Calculations on Sn on S's site in free-standing monolayer 1T-SnS2 with r²SCAN+rVV10 (remark: the same atoms are lower as another defect; such values missed their lab check) yield a transition level above valence band (+2/+1) of 0.38 eV, a transition level below conduction band (+2/+1) of 1.58 eV, a transition level relative to the vacuum level (+2/+1) of -6.74 eV, a transition level above valence band (+1/0) of 1.04 eV, a transition level below conduction band (+1/0) of 0.92 eV and a transition level relative to the vacuum level (+1/0) of -6.08 eV.
With r2SCAN, we obtain for an Al-for-Si substitution in 3C-carborundum (lowest-energy configuration for each charge state) (remark: not checked against measurements) a transition level above valence band (0/-1) of 0.08 eV, a pressure coefficient of the transition level's height above the valence band (0/-1) of 1 meV/GPa and a pressure coefficient of the transition level's depth below the conduction band (0/-1) of -4 meV/GPa. In experiments on SiC (3C, F-43m), the defect level above the valence band is 257 meV, or 0.257 eV (for Al, 77 K, acceptor, Si site, free-to-bound luminescence).
Calculations on an indium–phosphorus divacancy in zinc-blende indium(III) phosphide (F-43m) (lowest-energy configuration for each charge state) with DD-r²SCAN yield a transition level above valence band (0/-2) of 0.88 eV, a pressure coefficient of the transition level's height above the valence band (0/-2) of -90 meV/GPa and a pressure coefficient of the transition level's depth below the conduction band (0/-2) of 177 meV/GPa.
With G0W0@r²SCAN + r²SCAN relaxation energies, we obtain for a Bi-for-Al substitution in monoclinic Al7InN8 (Cm) (alloy with ordered site occupancy, 2a crystallographic site with 4 adjacent nitrogen atoms, 1.91 Å away on average) (remark: spin-orbit coupling matters here, and is left out; a charge may not be stable; the host's gap may be too narrow; not converged with the cell's size; not checked against measurements) a transition level above valence band (0/-1) of 4.75 eV.
With HSE06, we obtain for O_i in a-In-Ga-Zn-O (In:Ga:Zn = 5:1:3) (at a site where it rests at charge 0 as a peroxide ion, with O bonded to In at 2.17 Å, In at 2.21 Å, and O bonded to Zn at 2.00 Å, Zn at 2.07 Å, Zn at 2.19 Å) (remark: a learned potential made the glass; not checked against measurements, and a related check on crystals missed; one site in one model) a transition level above valence band (0/-2) of 1.19 eV.
Calculations on a Fe-for-Si substitution in beta-trisilicon tetranitride (net magnetization 5 μB (q = -1), 4 μB (q = -2)) with r2SCAN (remark: this method missed its lab check) yield a transition level above valence band (-1/-2) of 3.34 eV and a transition level below conduction band (-1/-2) of 1.65 eV.
With r²SCAN with HSE06 band edges, we obtain for a Ta-for-Y substitution in rhombohedral yttrium oxide fluoride (remark: spin-orbit coupling matters here, and is left out; less sure for a partly filled d or f shell; the host's gap may be too narrow) a transition level above valence band (+2/+1) of 4.55 eV, a transition level below conduction band (+2/+1) of 2.08 eV, a transition level above valence band (+1/0) of 4.96 eV and a transition level below conduction band (+1/0) of 1.67 eV.
With HSE06, we obtain for a C-vacancy complex in diamond cubic elemental silicon (lowest-energy configuration for each charge state) (remark: the spin is unsure) a transition level above valence band (0/-1) of 0.60 eV, a pressure coefficient of the transition level's height above the valence band (0/-1) of -18 meV/GPa and a pressure coefficient of the transition level's depth below the conduction band (0/-1) of 0 meV/GPa.